Calculated properties

Within harmonic transition-state theory on RPBE//rev-vdW-DF2, AlO* → Al* + O* on Ru(0001) is found to have a log10 of the forward rate constant in s⁻¹ (200 °C) of 8.3, a log10 of the forward rate constant in s⁻¹ (300 °C) of 9.1, a log10 of the forward rate constant in s⁻¹ (400 °C) of 9.6 and a log10 of the backward rate constant in s⁻¹ (300 °C, per site at unit coverages) of 8.4.
the reaction NbCp(CO)2* → Nb(CO)2* + (Cp)* on Si-terminated NbSi2(10-12) was studied in harmonic transition-state theory on r2SCAN+rVV10//rev-vdW-DF2 (remark: the same calculation in rev-vdW-DF2 missed its lab check on barriers; a much lower path may exist; DFT didn't follow the whole path), where its log10 of the forward rate constant in s⁻¹ (200 °C) equals -11.3, its log10 of the forward rate constant in s⁻¹ (300 °C) equals -6.7, its log10 of the forward rate constant in s⁻¹ (400 °C) equals -3.4 and its log10 of the backward rate constant in s⁻¹ (300 °C, per site at unit coverages) equals 0.9.
Within harmonic transition-state theory on optB88-vdW//rev-vdW-DF2, the reaction cyclo[CH(Si)CHCHCHCH]* → (Cp)* + Si* on Si-terminated Mo3Si(110) (remark: the same calculation in rev-vdW-DF2 missed its lab check on barriers) is found to have a log10 of the forward rate constant in s⁻¹ (200 °C) of 9.1, a log10 of the forward rate constant in s⁻¹ (300 °C) of 9.7, a log10 of the forward rate constant in s⁻¹ (400 °C) of 10.1 and a log10 of the backward rate constant in s⁻¹ (300 °C, per site at unit coverages) of 6.9.
Within harmonic transition-state theory on optB88-vdW//rev-vdW-DF2, the reaction Ni(Me-amd)* → Ni* + Me-amd* on Al/Ni-terminated NiAl(110) (Me-amd: N,N'-dimethylacetamidinate) (remark: the same calculation in rev-vdW-DF2 missed its lab check on barriers; the saddle has no imaginary mode on a rigid slab) is found to have a log10 of the forward rate constant in s⁻¹ (200 °C) of 7.5, a log10 of the forward rate constant in s⁻¹ (300 °C) of 8.3, a log10 of the forward rate constant in s⁻¹ (400 °C) of 8.9 and a log10 of the backward rate constant in s⁻¹ (300 °C, per site at unit coverages) of 9.9.